First-principles data

According to PBEsol on HSE06 geometries, a vacancy of Al next to interstitial H in alpha-Al2O3 [R-3c] (charge -1, spin 1/2, about C1 symmetry, nucleus: O with 3 Al at 1.87 to 1.94 Å, with the most spin) has a ¹⁷O isotropic hyperfine coupling constant of -24.1 MHz, a ¹⁷O anisotropic HFCC A_aniso (A∥ = A_iso + 2A_aniso) of -83.1 MHz, a ¹⁷O quadrupole coupling constant of -7.93 MHz and a spin density integrated over the atom's Voronoi cell of 0.537 electrons.
At the r2SCAN+rVV10 level, the etch step (*O)4Si + HF(g) → (*O)3SiF + *OH (HF breaking the Si-O back bond) on bare α-quartz SiO2(0001), closed by siloxane bridges (1.44 nm² surface cell) shows a zero-point energy correction to the activation barrier, relative to the adsorbed state of 0.02 eV, a zero-point vibrational energy correction to the TS energy, with separated reactants as the zero of energy of 0.08 eV, a ΔZPE_ads (before reaction) of 0.06 eV and a ΔE_ZPE for the reaction, from isolated reactants to product of 0.10 eV.
At the r2SCAN meta-GGA level, a Zn atom (neighbours O at 1.94, 1.98, 2.06 and 2.17 Å; nearest metal Zn at 2.72 Å; 5.45 Å from the defect) at an O vacancy holding one H (charge 0; as H on metal; the missing O was bonded to 1 Ga and 3 Zn; nearest metals Zn at 1.7 Å, Zn at 1.9 Å, Zn at 2.3 Å, Ga at 2.7 Å and Zn at 3.3 Å) in amorphous Ga-Zn-O with Ga:Zn = 1:2 (remark: not checked against measurements; a learned potential made the glass; the isotropic part lacks core polarization; this form is never the stable one in HSE06) shows an isotropic ⁶⁷Zn hyperfine coupling constant of 21.4 MHz, a ⁶⁷Zn hyperfine principal value (smallest in magnitude) of 20.5 MHz, an intermediate-magnitude principal value of the ⁶⁷Zn hyperfine tensor of 20.6 MHz and a largest-magnitude principal component of the zinc-67 hyperfine interaction of 23.2 MHz.
According to ωB97M-V/C-PCM//B3LYP-D4, hydrolysis of the Si–N bond in the SiCN cluster model Si(CH3)(NH2)2-NHSiH3 by H2O in aqueous solution (neat H₂O, associative path, 3 added explicit H₂O) (remark: this method missed its lab check; the change with temperature is unreliable; ωB97M-V's Si-N barriers are far below those from measured etch rates) has a common logarithm of the transition-state theory (TST) rate per bond per second in pure water at 80 °C of -0.6 and a common logarithm of the transition-state theory (TST) rate per bond per second in pure water at 160 °C of 0.3.
At the RPBE level, Si at the Σ9 symmetric tilt grain boundary with [1-10] tilt axis and (114) habit plane in fcc Ir (area per solute atom of 1.25 nm²) (remark: the same calculation in r2SCAN missed its lab check) shows a segregation energy at the most stable site, relative to a substitutional site in bulk Ir (negative = favorable segregation) of -0.87 eV.
According to harmonic transition-state theory on r2SCAN+rVV10//rev-vdW-DF2, the reaction BF* → B* + F* on Mo(321) precovered with 23.4 B per nm² (1.11 nm² cell) (remark: the same calculation in rev-vdW-DF2 missed its lab check on clean surfaces' barriers; the layer has a lower arrangement that the search missed) has a lg(k_fwd/s⁻¹) at 200 °C of 0.1, a lg(k_fwd/s⁻¹) at 300 °C of 2.2 and a lg(k_fwd/s⁻¹) at 400 °C of 3.8.
At the rev-vdW-DF2 level, a 3-layer stack of InSe in AbbA BccB CaaC stacking (sites lettered from the bottom, anions in capitals, doped by two symmetric gates, carriers at 300 K, atoms held fixed) (remark: not checked against measurements) shows a fraction of holes in layer 1 from the bottom at p = 0.3×10¹³ cm⁻² of 0.26, a fraction of holes in layer 2 from the bottom at p = 0.3×10¹³ cm⁻² of 0.47, a fraction of holes in layer 3 from the bottom at p = 0.3×10¹³ cm⁻² of 0.27, a proportion of carriers residing in layer 1 from the bottom for a total sheet electron density of 0.3×10¹³ cm⁻² of 0.30, a proportion of carriers residing in layer 2 from the bottom for a total sheet electron density of 0.3×10¹³ cm⁻² of 0.36 and a proportion of carriers residing in layer 3 from the bottom for a total sheet electron density of 0.3×10¹³ cm⁻² of 0.34.
At the rev-vdW-DF2//r2SCAN+rVV10 level, initially bare NiSi(010), in the setting Pnma, whose b is the shortest axis, after adsorbing 3.5 F per nm² (1.13 nm² cell) (remark: the starting surface has a lower form) shows a WF of 5.63 eV and a shift in work function (ΔΦ) caused by the surface modification of 0.76 eV.
According to HSE06 on r2SCAN geometries, an O atom (bonded to 2 Ga and 1 Zn; 3.50 Å from the defect) at an O vacancy holding two H (charge 0; as two H on metals; the missing O was bonded to 2 Ga and 1 Zn; nearest metals Ga at 1.9 Å, Ga at 2.0 Å, Zn at 2.2 Å, Ga at 3.1 Å and Ga at 3.2 Å) in amorphous In-Ga-Zn-O (In:Ga:Zn = 1:3:2) (remark: such values missed their lab check; a learned potential made the glass) has a ¹⁷O NMR quadrupolar coupling parameter C_Q of 4.67 MHz.
According to a collision-limit estimate on PBE0-D3(BJ), the gas-phase reaction RhCp(CO)(N2) → RhCp(CO) + N2 (remark: not checked against measurements; a ground state's spin is unsure) has a log10 k_∞ (s⁻¹), upper bound, 200 °C of 5.1, a log10 k_∞ (s⁻¹), upper bound, 300 °C of 7.2 and a log10 k_∞ (s⁻¹), upper bound, 400 °C of 8.8.
At the PBEsol ΔSCF on r2SCAN+rVV10 geometries level, a Hf atom (in C13H17HfO; bonded to O and 10 C, and to O of the surface) of the adsorbed product of the step O-H* + Hf(MeCp)2Me(OMe) → O-Hf(MeCp)2(OMe)* + CH4 on OH-terminated m-HfO2(-111) (terminal OH: 2.3 nm⁻², bridging OH: 2.3 nm⁻²) (coverage = 0.76/nm2) (remark: its lab check passed, but had no case like this; the product may have lower forms; less sure for a transition metal in a compound) shows a ΔBE(Hf 4f7/2) vs. the substrate peak of 0.15 eV.
According to r2SCAN-D4//rev-vdW-DF2, solid-phase MoOF4 (infinite chains, sp. gr. P21/c, primitive cell containing 8 f.u.) (remark: the same calculation in rev-vdW-DF2 missed its lab check on differences between like compounds; melting and decomposition are ignored) has a log₁₀(P_sat/Pa) at -75 °C of -3.8, a log₁₀(P_sat/Pa) at -25 °C of -0.1, a log₁₀(P_sat/Pa) at 25 °C of 2.4 and a temperature for a sublimation pressure of 1 Torr of 292 K.
At the HSE06 ΔSCF on r2SCAN+rVV10 geometries level, a surface O atom (bonded to Ga, and to Ta of the adsorbate; 0.4 Å above the adsorbate-free surface's top heavy atom) beside intact adsorbed Ta(NMe2)5 on InGaZnO4 (amorphous, bare surface) (coverage = 0.86/nm2) (remark: its lab check passed, but had no case like this; one small patch, and a learned potential made the glass; partly dissociated, with a bond stretched by over 18%; at best metastable, as a reacted form is lower; a bond of the surface opens) shows an O 1s binding energy (referenced to the vacuum level of the adsorbate-free surface, calibrated to one measured line) of 535.87 eV and a ΔBE(O 1s) vs. the substrate peak of -0.17 eV.
According to r2SCAN+rVV10, the reaction Si-O + H2O → Si-OH + H-O of one molecule with one Si-O bond in amorphous SiOₓ with x = 1.75 (modelled as Si40O70) (at one 1.63 Å bond picked for a low transition state, with the attacked Si bonded to 4 O, and the leaving O to 2 Si at an angle of 137° to the bond, with the molecule beside it, before it reacts) (remark: the glass is a bond-switching model) has a Bader effective charge of the Si being attacked of 3.27 e, a net atomic charge of the leaving O from Bader analysis of -1.63 e, a Bader charge of the molecule-derived O of -1.26 e and a net Bader charge on the transferring H of 0.64 e.
According to a collision-limit estimate on r2SCAN-D4//PBE0-D3(BJ), the gas-phase reaction CI2 → CI + I (remark: not checked against measurements; the program warned about an electronic state) has a log10 k_∞ (s⁻¹), upper bound, 200 °C of -6.6, a log10 k_∞ (s⁻¹), upper bound, 300 °C of -2.7 and a log10 k_∞ (s⁻¹), upper bound, 400 °C of 0.0.
According to r2SCAN+rVV10, atomic N adsorbed on bare Ge(100), with buckled dimers (p(2×2)) (coverage 0.78 per nm²) (remark: the gap nearly closes, so it's sensitive to the cell and method; a bond of the surface opens) has a surface deformation energy of 1.87 eV, an adsorbate-surface interaction energy E_int at the adsorbed geometry of -5.57 eV, an E_ads,nl (nonlocal dispersion part of the adsorption energy) of -0.11 eV, a change in zero-point energy upon adsorption of 0.09 eV and a top harmonic vibrational wavenumber of the adsorbate of 709 1/cm.